Simulation summary

When gaseous YMe2(OH) (name: hydroxodimethylyttrium) is calculated with binary-encounter-Bethe (BEB) theory on G0W0 levels//ωB97X-D3(BJ) (remark: not checked against measurements), the k_ion (Maxwellian electrons, kBT = 2 eV) is 7e-16 m³/s, the k_ion (Maxwellian electrons, kBT = 3 eV) is 4.6e-15 m³/s, the k_ion (Maxwellian electrons, kBT = 5 eV) is 2.5e-14 m³/s and the k_ion (Maxwellian electrons, kBT = 10 eV) is 1.1e-13 m³/s. We ran binary-encounter-Bethe (BEB) theory on G0W0 levels//ωB97X-D3(BJ) on gaseous InMeF (name: fluoro(methyl)indium) (remark: not checked against measurements) and found that its k_ion (Maxwellian electrons, kBT = 2 eV) is 2.8e-16 m³/s, its k_ion (Maxwellian electrons, kBT = 3 eV) is 1.9e-15 m³/s, its k_ion (Maxwellian electrons, kBT = 5 eV) is 1.1e-14 m³/s and its k_ion (Maxwellian electrons, kBT = 10 eV) is 5.7e-14 m³/s. When gaseous HfCl3I (name: trichloroiodohafnium) is calculated with binary-encounter-Bethe (BEB) theory on G0W0 levels//ωB97X-D3(BJ) (remark: not checked against measurements), the k_ion (Maxwellian electrons, kBT = 2 eV) is 4.6e-16 m³/s, the k_ion (Maxwellian electrons, kBT = 3 eV) is 4.2e-15 m³/s, the k_ion (Maxwellian electrons, kBT = 5 eV) is 2.9e-14 m³/s and the k_ion (Maxwellian electrons, kBT = 10 eV) is 1.5e-13 m³/s. We ran binary-encounter-Bethe (BEB) theory on G0W0 levels//ωB97X-D3(BJ) on gaseous Al(NCO)3 (name: tris(isocyanato)aluminium) (remark: not checked against measurements) and found that its k_ion (Maxwellian electrons, kBT = 2 eV) is 1.6e-16 m³/s, its k_ion (Maxwellian electrons, kBT = 3 eV) is 1.7e-15 m³/s, its k_ion (Maxwellian electrons, kBT = 5 eV) is 1.4e-14 m³/s and its k_ion (Maxwellian electrons, kBT = 10 eV) is 8.7e-14 m³/s. When gaseous ScCl3(NCMe) (name: (acetonitrile)trichloroscandium) is calculated with binary-encounter-Bethe (BEB) theory on G0W0 levels//ωB97X-D3(BJ) (remark: not checked against measurements), the k_ion (Maxwellian electrons, kBT = 2 eV) is 4.8e-16 m³/s, the k_ion (Maxwellian electrons, kBT = 3 eV) is 4.3e-15 m³/s, the k_ion (Maxwellian electrons, kBT = 5 eV) is 2.9e-14 m³/s and the k_ion (Maxwellian electrons, kBT = 10 eV) is 1.5e-13 m³/s. We ran binary-encounter-Bethe (BEB) theory on G0W0 levels//ωB97X-D3(BJ) on gaseous Fe(O2CH)2 (name: bis(formato)iron) (remark: not checked against measurements) and found that its k_ion (Maxwellian electrons, kBT = 2 eV) is 1.5e-16 m³/s, its k_ion (Maxwellian electrons, kBT = 3 eV) is 1.5e-15 m³/s, its k_ion (Maxwellian electrons, kBT = 5 eV) is 1.2e-14 m³/s and its k_ion (Maxwellian electrons, kBT = 10 eV) is 7.2e-14 m³/s. We ran binary-encounter-Bethe (BEB) theory on Hartree-Fock orbitals with an ωB97M-V threshold on gaseous CuCl(OH) (name: chloro(hydroxo)copper) (remark: not checked against measurements) and found that its k_ion (Maxwellian electrons, kBT = 2 eV) is 1.2e-16 m³/s, its k_ion (Maxwellian electrons, kBT = 3 eV) is 1.2e-15 m³/s and its k_ion (Maxwellian electrons, kBT = 5 eV) is 8.6e-15 m³/s. When gaseous Cr(OAc)3 (name: tris(acetato)chromium) is calculated with binary-encounter-Bethe (BEB) theory on Hartree-Fock orbitals with an ωB97M-V threshold (remark: not checked against measurements), the k_ion (Maxwellian electrons, kBT = 2 eV) is 1.4e-16 m³/s, the k_ion (Maxwellian electrons, kBT = 3 eV) is 1.7e-15 m³/s, the k_ion (Maxwellian electrons, kBT = 5 eV) is 1.6e-14 m³/s and the k_ion (Maxwellian electrons, kBT = 10 eV) is 1.1e-13 m³/s. When gaseous AsH(NHMe)2 (name: bis(methylamino)arsine) is calculated with binary-encounter-Bethe (BEB) theory on G0W0 levels//ωB97X-D3(BJ) (remark: not checked against measurements), the k_ion (Maxwellian electrons, kBT = 2 eV) is 5.6e-16 m³/s, the k_ion (Maxwellian electrons, kBT = 3 eV) is 4e-15 m³/s, the k_ion (Maxwellian electrons, kBT = 5 eV) is 2.4e-14 m³/s and the k_ion (Maxwellian electrons, kBT = 10 eV) is 1.2e-13 m³/s. We ran binary-encounter-Bethe (BEB) theory on G0W0 levels//ωB97X-D3(BJ) on gaseous PhCOOH (name: benzoic acid) (remark: not checked against measurements) and found that its k_ion (Maxwellian electrons, kBT = 2 eV) is 4.3e-16 m³/s, its k_ion (Maxwellian electrons, kBT = 3 eV) is 3.5e-15 m³/s, its k_ion (Maxwellian electrons, kBT = 5 eV) is 2.3e-14 m³/s and its k_ion (Maxwellian electrons, kBT = 10 eV) is 1.2e-13 m³/s. When gaseous ZrF2Cl (name: chlorodifluorozirconium) is calculated with binary-encounter-Bethe (BEB) theory on G0W0 levels//ωB97X-D3(BJ) (remark: not checked against measurements), the k_ion (Maxwellian electrons, kBT = 2 eV) is 3e-16 m³/s, the k_ion (Maxwellian electrons, kBT = 3 eV) is 2.1e-15 m³/s, the k_ion (Maxwellian electrons, kBT = 5 eV) is 1.3e-14 m³/s and the k_ion (Maxwellian electrons, kBT = 10 eV) is 6.6e-14 m³/s. When gaseous AlCl(OH) (name: chloro(hydroxo)aluminium) is calculated with binary-encounter-Bethe (BEB) theory on G0W0 levels//ωB97X-D3(BJ) (remark: not checked against measurements), the k_ion (Maxwellian electrons, kBT = 2 eV) is 2.8e-16 m³/s, the k_ion (Maxwellian electrons, kBT = 3 eV) is 2.1e-15 m³/s, the k_ion (Maxwellian electrons, kBT = 5 eV) is 1.3e-14 m³/s and the k_ion (Maxwellian electrons, kBT = 10 eV) is 6.3e-14 m³/s. When gaseous PH2(OtBu) (name: (tert-butoxy)phosphine) is calculated with binary-encounter-Bethe (BEB) theory on G0W0 levels//ωB97X-D3(BJ) (remark: not checked against measurements), the k_ion (Maxwellian electrons, kBT = 2 eV) is 3.6e-16 m³/s, the k_ion (Maxwellian electrons, kBT = 3 eV) is 3.1e-15 m³/s, the k_ion (Maxwellian electrons, kBT = 5 eV) is 2.1e-14 m³/s and the k_ion (Maxwellian electrons, kBT = 10 eV) is 1.2e-13 m³/s. When gaseous Sb(OH)2 (name: dihydroxoantimony) is calculated with binary-encounter-Bethe (BEB) theory on G0W0 levels//ωB97X-D3(BJ) (remark: not checked against measurements), the k_ion (Maxwellian electrons, kBT = 2 eV) is 3.9e-16 m³/s, the k_ion (Maxwellian electrons, kBT = 3 eV) is 2.5e-15 m³/s, the k_ion (Maxwellian electrons, kBT = 5 eV) is 1.4e-14 m³/s and the k_ion (Maxwellian electrons, kBT = 10 eV) is 6.3e-14 m³/s. We ran binary-encounter-Bethe (BEB) theory on G0W0 levels//ωB97X-D3(BJ) on gaseous As2 (name: diarsenic) (remark: not checked against measurements) and found that its k_ion (Maxwellian electrons, kBT = 2 eV) is 6.2e-16 m³/s, its k_ion (Maxwellian electrons, kBT = 3 eV) is 4.1e-15 m³/s, its k_ion (Maxwellian electrons, kBT = 5 eV) is 2.1e-14 m³/s and its k_ion (Maxwellian electrons, kBT = 10 eV) is 8.6e-14 m³/s. When gaseous RuCp(allyl)(CO) (name: (allyl)(carbonyl)(cyclopentadienyl)ruthenium) is calculated with binary-encounter-Bethe (BEB) theory on Hartree-Fock orbitals with an ωB97M-V threshold (remark: not checked against measurements), the k_ion (Maxwellian electrons, kBT = 2 eV) is 1.4e-15 m³/s, the k_ion (Maxwellian electrons, kBT = 3 eV) is 8.4e-15 m³/s, the k_ion (Maxwellian electrons, kBT = 5 eV) is 4.3e-14 m³/s and the k_ion (Maxwellian electrons, kBT = 10 eV) is 2e-13 m³/s.